Calculated properties

Crystal & System & Method & Remark & Electron energy at the peak of the ionization cross section [eV] \\
\hline
gaseous SiF2(OH)2 & name: difluorodihydroxysilane & binary-encounter-Bethe (BEB) theory on G0W0 levels//ωB97X-D3(BJ) & not checked against measurements & 104 \\
gaseous SnCl4(NH3) & name: amminetetrachlorotin & binary-encounter-Bethe (BEB) theory on G0W0 levels//ωB97X-D3(BJ) & not checked against measurements & 68 \\
gaseous Te(vinyl)Cl & name: chloro(vinyl)tellurium & binary-encounter-Bethe (BEB) theory on G0W0 levels//ωB97X-D3(BJ) & not checked against measurements & 62 \\
gaseous AlMe(AsH3) & name: (arsine)(methyl)aluminium & binary-encounter-Bethe (BEB) theory on G0W0 levels//ωB97X-D3(BJ) & not checked against measurements & 55 \\
gaseous AsCl3 & name: arsenic trichloride & binary-encounter-Bethe (BEB) theory on G0W0 levels//ωB97X-D3(BJ) & not checked against measurements & 66 \\
gaseous nPrCHO & name: butanal & binary-encounter-Bethe (BEB) theory on G0W0 levels//ωB97X-D3(BJ) & not checked against measurements & 79 \\
gaseous SiMe3Br & name: bromotrimethylsilane & binary-encounter-Bethe (BEB) theory on G0W0 levels//ωB97X-D3(BJ) & not checked against measurements & 66 \\
gaseous BMe2(OPh) & name: dimethyl(phenoxy)borane & binary-encounter-Bethe (BEB) theory on G0W0 levels//ωB97X-D3(BJ) & not checked against measurements & 74 \\
gaseous SbEt3 & name: triethylantimony & binary-encounter-Bethe (BEB) theory on G0W0 levels//ωB97X-D3(BJ) & not checked against measurements & 66 \\
gaseous BH2(OEt) & name: ethoxyborane & binary-encounter-Bethe (BEB) theory on G0W0 levels//ωB97X-D3(BJ) & not checked against measurements & 78 \\
gaseous As(SiH3)3 & name: tris(silyl)arsine & binary-encounter-Bethe (BEB) theory on G0W0 levels//ωB97X-D3(BJ) & not checked against measurements & 56 \\
gaseous SiFCl2I & name: dichlorofluoroiodosilane & binary-encounter-Bethe (BEB) theory on G0W0 levels//ωB97X-D3(BJ) & not checked against measurements & 69 \\
gaseous SiI(NMe2) & name: (dimethylamido)iodosilicon & binary-encounter-Bethe (BEB) theory on G0W0 levels//ωB97X-D3(BJ) & not checked against measurements & 62 \\
gaseous AsH2(OMe) & name: methoxyarsine & binary-encounter-Bethe (BEB) theory on G0W0 levels//ωB97X-D3(BJ) & not checked against measurements & 72 \\
gaseous SeH(OMe) & name: hydrido(methoxo)selenium & binary-encounter-Bethe (BEB) theory on G0W0 levels//ωB97X-D3(BJ) & not checked against measurements & 72 \\
gaseous BH3(thf) & name: trihydrido(tetrahydrofuran)boron & binary-encounter-Bethe (BEB) theory on G0W0 levels//ωB97X-D3(BJ) & not checked against measurements & 75 \\